According to WC, Y<sub>3</sub>ScC<sub>2</sub>Te<sub>2</sub> in P3m1 (same cell size and shape as Y<sub>3</sub>ScC<sub>2</sub>Se<sub>2</sub>) has a density of states within about 0.2 eV of the Fermi energy of 0.161 states/eV per atom.

At the r2SCAN+rVV10 level, CaNbP in P4/nmm (same cell size and shape as CaZrP) shows a density of states within about 0.2 eV of the Fermi energy of 0.839 states/eV per atom.

According to r2SCAN meta-GGA, Pt<sub>2</sub>NiGa in P4/mmm (+4.5% [001]/[100] shear strain) has a density of states within about 0.2 eV of the Fermi energy of 0.460 states/eV per atom, an average electron speed at the Fermi level of 3.709 10⁵ m/s, a spin polarisation near the Fermi level of -51.73 %, a largest local spin magnetic moment μ<sub>spin</sub> of 0.712 Bohr magnetons, a strain-induced change in total energy of 8.788 meV atom⁻¹ and a τ<sub>shear</sub> of 4.539 GPa.

According to r2SCAN meta-GGA, HfNbP<sub>2</sub> in R3m has a density of states within about 0.2 eV of the Fermi energy of 0.534 states/eV per atom, an average electron speed at the Fermi level of 4.342 10⁵ m/s, a direction-averaged ω<sub>p</sub> of 4.170 eV, a Drude ħω_p (ab-plane component) of 3.983 eV, an unscreened plasma frequency along c of 4.520 eV and an orientation-averaged ρλ product of 12.98 10⁻¹⁶ Ω m².